Simulation summary

Within r2SCAN+rVV10, AgNi$_2$GaF$_8$ (silver nickel gallium fluoride) [Cmmm] (remark: doubtful: it includes the strain energy of another functional's geometry) is found to have a formation energy of -2.23 eV/atom.
Sc$_2$S$_2$Se [Immm] was studied in PBEsol, where its formation energy equals -1.89 eV/atom.
Within PET-MAD-S 1.6 (machine-learned potential), Zr$_2$Hf$_6$C$_4$N [C2/m] is found to have a formation energy of -1.03 eV/atom.
Ti$_3$Cu$_4$Si$_2$ (titanium copper silicide) [P$\bar{6}$2m] was studied in LDA (remark: doubtful: it includes the strain energy of another functional's geometry), where its formation energy equals -0.46 eV/atom.
Within r2SCAN, BaSbAs2 [C2/m] is found to have a formation energy of -0.77 eV/atom.
Y4Lu4C3N [C2/m] was studied in HSE06, where its formation energy equals -0.64 eV/atom.
Sc$_3$ZrO$_6$ (scandium zirconium oxide) [P2$_1$/m] was studied in PBEsol, where its formation energy equals -3.49 eV/atom.
Hf$_2$Au$_3$Cu intermetallic [P4mm] was studied in PBEsol, where its formation energy equals -0.49 eV/atom.
SrH$_4$N$_2$ [I4$_1$/amd] was studied in r2SCAN, where its formation energy equals -0.66 eV/atom. When it is measured, the formation enthalpy is -83.2 kcal/mol, or -0.515 eV/atom (298 K).
Within HSE06, In$_2$B$_5$N$_7$ [Cm] is found to have a formation energy of -0.43 eV/atom.
PdPt$_3$Ge$_2$ (palladium platinum germanide) [Pmc2$_1$] was studied in LDA (remark: doubtful: it includes the strain energy of another functional's geometry), where its formation energy equals -0.42 eV/atom.
Within r2SCAN+SOC, Hf3Mo2Pd [Cmmm] (remark: doubtful: it includes the strain energy of another functional's geometry) is found to have a formation energy of -0.28 eV/atom.
Within PBEsol, Co$_2$Zn$_2$Ga intermetallic [P4/mbm] is found to have a formation energy of -0.08 eV/atom.
Within HSE06, Zr$_4$Ti$_2$NbBi intermetallic [Amm2] is found to have a formation energy of -0.05 eV/atom.
Within PBEsol, ordered Ga$_{0.75}$Al$_{0.25}$As$_{0.75}$Sb$_{0.25}$ [R3m] is found to have a formation energy of -0.26 eV/atom.
Ni3Fe2Cu3 [Cmmm] was studied in r2SCAN, where its formation energy equals 0.04 eV/atom.